Simulation summary

crystal	symmetry	case	method	remark	result
gas-phase dissociative electron attachment e⁻ + AlCl3(PMe3) → AlCl2(PMe3)⁻ + Cl	-	-	CCSD(T)//ωB97X-D3(BJ)	not checked against measurements	thermochemical reaction threshold ΔE(0 K) 3.97 eV
HfZrO4	No. 7	vacant oxygen site paired with silicon substituting for hafnium, polar orthorhombic phase, Hf and Zr in alternate (001) planes, charge -1, spin 1/2, on the O site with 2 Hf and 1 Zr at a mean 2.11 Å, about C1 symmetry, nucleus: O with 2 Zr at 2.07 to 2.12 Å and 1 Hf at 2.13 Å, 2.77 Å from the atom with the most spin	hybrid DFT (HSE06)	-	principal component of A(¹⁷O) with the smallest absolute value -24.2 MHz; intermediate-magnitude principal value of the ¹⁷O hyperfine tensor -24.4 MHz; principal component of A(¹⁷O) with the largest absolute value -33.1 MHz; core contribution to the ¹⁷O Fermi contact term 1.86 MHz
Pca2₁ ZrO2 with 6.25% Sn on the cation sites	-	ε_xx = ε_yy = -2% referred to the polar phase's (111) plane, this phase's own lowest-energy orientation, one SQS realization, Zr30Sn2O64	HSE06 on r²SCAN+rVV10 geometries	not checked against measurements	shift of the highest occupied level from its position in the polar Pca2_1 film, using anion alignment 0.00 eV; anion-aligned conduction band edge, with the polar Pca21 film's conduction band edge as zero 0.00 eV
bare rutile SnO2(110)	-	band of the symmetric Mo-O stretch of O bonded to Mo and two Sn (one mode per cell) at the reacting site after the step MoO2Cl2 → MoO2Cl* + Cl*, 1.3 nm² cell	r²SCAN+rVV10	the product may have lower forms	average length of the stretching bonds 1.940 Å; bond-projected interatomic force constant in Cartesian coordinates 11.3 eV/Å²; relative contribution of the named vibration to the band 76 %
amorphous Y2Si2O7 network	-	one N2 molecule, site of lowest insertion energy in one supercell, nearest atom of the unperturbed glass 2.6 Å from its center, tightest contact N–O 2.52 Å	r²SCAN on r²SCAN+rVV10 geometries	not checked against measurements; a learned potential made the glass	energy of solution from the gas phase (negative if energetically favourable) 0.55 eV
amorphous GaZnO_x (Ga/Zn = 2/1)	-	Zn atom (bonded to 4 O; 1.76 Å from the defect) at an O vacancy (charge +2; the missing O was bonded to 2 Ga and 1 Zn; nearest metals Zn at 1.8 Å, Ga at 2.1 Å, Ga at 2.6 Å, Zn at 3.0 Å and Ga at 3.3 Å)	HSE06 on r²SCAN geometries	such values missed their lab check; a learned potential made the glass; the sign means little, as η is near 1	⁶⁷Zn NMR quadrupolar coupling parameter C_Q 12.3 MHz
bixbyite In2O3	No. 206	rhodium substituting for indium, charge +1, spin 1/2, on the In site with 6 O at a mean 2.18 Å, about Ci symmetry, nucleus: O with 4 In at 2.13 to 2.23 Å, 4.07 Å from the atom with the most spin, mean of 2 alike	hybrid DFT (HSE06)	-	principal component of A(¹⁷O) with the smallest absolute value -0.19 MHz; intermediate-magnitude principal value of the ¹⁷O hyperfine tensor -0.35 MHz; principal component of A(¹⁷O) with the largest absolute value -4.38 MHz; core contribution to the ¹⁷O Fermi contact term 1.11 MHz
single Se atom on free-standing 1L h-BN with a four-atom vacancy of one N plus its three first neighbours	-	activated complex for permeation	rev-vdW-DF2 on r²SCAN+rVV10 geometries	bonds of the sheet break open; the top is no saddle, but the path's highest minimum	total spin moment M_s 2 μ_B; size of the largest atomic magnetic moment antiparallel to the main moment, integrated over its PAW sphere 0.19 μ_B; max. local moment magnitude (PAW sphere) 0.47 μ_B
TiO2(001) (anatase, hydroxylated, terminal OH at 4.7 nm⁻²)	-	Cl atom (bonded to Si) of intact adsorbed Si(nPr)Cl3, surface coverage 0.78 nm⁻²	r²SCAN ΔSCF on r²SCAN+rVV10 geometries	not checked against measurements; the real surface's full reconstruction is left out	Cl 2p3/2 core-level shift relative to Cl bonded to Si in gas-phase Si(nPr)Cl3 -1.33 eV; initial-state part of the Cl 2p3/2 shift (relative to Cl bonded to Si in gaseous Si(nPr)Cl3) -0.14 eV; final-state (screening) part of the Cl 2p3/2 shift (relative to Cl bonded to Si in gaseous Si(nPr)Cl3) -1.19 eV
gaseous Ta(CH3O)4(NH2)	-	-	ωB97X-D3(BJ)	-	electric dipole magnitude 1.56 D
clean Cu2O(111)	-	surface Cu atom (bonded to 2 O, and to Si of the adsorbate; 0.3 Å below the adsorbate-free surface's top heavy atom) beside reacted Si2H6 (split into SiH3 (on Cu and O) and SiH3 (on Cu)), surface coverage 0.81 nm⁻²	PBEsol ΔSCF on r²SCAN+rVV10 geometries	its lab check passed, but had no case like this; another termination may be more stable; the surface is metastable, as it has a lower form; includes a rearrangement of the slab; other products may be lower; less sure for a transition metal in a compound	Cu 2p3/2 CLS relative to the substrate component 0.38 eV
amorphous In-Ga-Zn oxide (In:Ga:Zn = 3:1:2)	-	Ga atom (with a share of the trapped electrons; neighbours O at 1.87, 1.88 and 1.91 Å; nearest metal In at 2.73 Å; 2.6 Å from the defect) at interstitial H (charge -1; as a hydroxyl; nearest metals Ga at 2.6 Å, In at 2.7 Å, In at 2.7 Å, Zn at 2.8 Å and Zn at 2.8 Å)	DFT (r2SCAN)	such values missed their lab check; a learned potential made the glass; metals trap two of the electrons, and in HSE06 such forms are almost never as stable as charge +1; includes a lasting rearrangement of the glass	C_Q (e²qQ/h) of ⁷¹Ga 16.8 MHz; η (EFG) 0.28
hydroxylated monoclinic HfO2(-111) with 2.3 terminal and 2.3 bridging OH/nm²	-	reaction O-H* + V(NMe2)4 → O-V(NMe2)3* + HNMe2 (first ligand exchange), A = 1.31 nm² per surface cell	r²SCAN+rVV10	this method missed its lab check on barriers; a lower path may exist	activation energy from the adsorbed state 0.30 eV; ΔE_TS with reactants at infinite separation as reference -1.18 eV; E_b,rev referenced to the adsorbed products 0.97 eV
GaN(10-10), with one F on each top Ga and one H on each top N	-	Hf atom (in Cl4Hf; bonded to 4 Cl, and to 2 F of the surface) of reacted HfCl4 (turned into Cl4FHf (with F from the slab, on F and Ga)), surface coverage 1.01 nm⁻²	HSE06 ΔSCF on r²SCAN+rVV10 geometries	not checked against measurements; other products may be lower; less sure for a transition metal in a compound	ΔBE(Hf 4f7/2) vs. gas-phase HfCl4 (reference Hf bonded to 4 Cl) -1.18 eV
W2N	I41/amd	added Ta atom, having taken the site of one W, which it pushed off	DFT (r2SCAN)	-	QTAIM atomic charge q(Ta) 1.39 e; μ(Ta) 0 μ_B; V_rel 29.0 Å³; nearest Ta–N separation 2.13 Å
4H-SiC	-	erbium substituting for silicon, 4H, site Si_k, q = +1, 2S = 2, n_def = 1 × 10²⁰ cm⁻³, no phonon-carrier scattering	r²SCAN + T-matrix and Boltzmann transport	this method missed its lab check on dopants that give free carriers; the defect's scattering is probably a little low; leaves out scattering by the defect's spin or reorientation; rough, as its electronic state depends on the k-points; sensitive to a small gap between the defect's levels	κ_lat perpendicular to c at 300 K 126 W/(m K); phonon thermal conductivity parallel to the c-axis at T = 300 K 115 W/(m K)
excess chlorine atom in a-W4N	-	one cell, maximum saddle on the easiest long-range path, surrounding W at 2.25, 2.28, 2.40, 2.47 Å, zero-point energy excluded	DFT (r2SCAN)	not checked against measurements; for H in metallic glasses such barriers are mostly above the measured ones; a learned potential made the glass	E_a for permeation from Cl2(g) per atom 4.40 eV
amorphous In-Ga-Zn oxide (In:Ga:Zn = 2:1:2)	-	O atom (bonded to 1 In, 1 Ga and 2 Zn; 3.32 Å from the defect) at an O vacancy holding two H (charge +2; as one H on metal and a hydroxyl; the missing O was bonded to 2 In and 1 Zn; nearest metals In at 1.8 Å, Zn at 2.5 Å, Zn at 2.7 Å, In at 2.8 Å and Zn at 3.2 Å)	HSE06 on r²SCAN geometries	such values missed their lab check; a learned potential made the glass; the structure isn't a minimum in HSE06; includes a lasting rearrangement of the glass	¹⁷O quadrupolar coupling constant C_Q 1.82 MHz
interstitial F in amorphous InGaZnO4 (cooling rate of 3 × 10¹² K/s)	-	averaged over sites	HSE06 (relaxed in HSE06) + transition-state theory with r²SCAN prefactors	a learned potential made the glass; not checked against measurements; a lower hop is often missed; one hop doesn't show how mobile it is	log10 of the lowest-barrier hop rate per second, charge -1, F moving to another site, at 100 °C 0.1; log10 of the lowest-barrier hop rate per second, charge -1, F moving to another site, at 250 °C 3.8; log10 of the lowest-barrier hop rate per second, charge -1, F moving to another site, at 400 °C 5.8
Ni(CH2CHCH2)2* → Ni(CH2CHCH2)(CH2CHCH)* + H* on the Si-terminated NiSi2(111) surface with 5.2 CH2CHCH2/nm² preadsorbed	-	in-plane cell area 1.15 nm²	harmonic transition-state theory on r²SCAN+rVV10//rev-vdW-DF2	the same calculation in rev-vdW-DF2 missed its lab check on clean surfaces' barriers; the surface itself rearranges; it may split as it lands; the layer has a lower arrangement that the search missed; the layer rearranges into a higher form than its reference, and a lower one may exist; the search may have missed a lower arrangement of the layer; may be too fast, as any rise to the separated fragments isn't counted	log10(k_f/s⁻¹) at 200 °C -6.0; log10(k_f/s⁻¹) at 300 °C -3.2; log10(k_f/s⁻¹) at 400 °C -1.2
O diffusing outward at the W(100) surface	-	1.2 O atoms/nm², from the lowest-energy site at a depth of 2.15–4.3 Å to the lowest-energy site within 2.15 Å below the surface	RPBE on rescaled rev-vdW-DF2 geometries	the same calculation in rev-vdW-DF2 missed its lab check	energy barrier for the entire pathway, neglecting zero-point vibrational energy 0.10 eV
amorphous InGaZnO_x (In/Ga/Zn molar ratio 1/4/1)	-	Zn atom (bonded to 4 O; 3.79 Å from the defect) at an O vacancy holding two H (charge 0; as two H on metals; the missing O was bonded to 1 In, 1 Ga and 2 Zn; nearest metals Zn at 1.9 Å, Zn at 2.0 Å, In at 2.2 Å, Ga at 2.3 Å and Ga at 3.6 Å)	HSE06 on r²SCAN geometries	such values missed their lab check; a learned potential made the glass; includes a lasting rearrangement of the glass	⁶⁷Zn NMR quadrupolar coupling parameter C_Q 15.4 MHz
coherently strained Al0.25Ga0.75N on GaN(0001)	-	N atom (bonded to 4 Ga at 1.91 to 1.99 Å; 2.3 Å from the defect's centre; 3.6 Å into the GaN from the interface at the N face (000-1) of GaN) at interstitial H (charge -1; 2.3 Å into the GaN from the interface at the N face (000-1) of GaN) in a stack	PBEsol ΔSCF on HSE06 geometries	atoms' shifts narrowly missed their lab check; one small model of the interface; the alloy is an ordered stand-in	N 1s BE shift vs. the same atom without the defect -0.55 eV; ΔE_B^initial(N 1s) vs. the same atom without the defect -0.50 eV; N 1s chemical shift due to final-state effects, relative to the same atom in the defect-free system -0.05 eV
diamond cubic Si	Fd-3m	S on Si's site next to S on Si's site, charge +1, spin 1/2, about D3d symmetry	r²SCAN on HSE06 geometries	probably depends on the cell's size; sensitive to the k-mesh	total spin population on the S atoms 0.04 electrons; total spin population on the Si atoms 0.96 electrons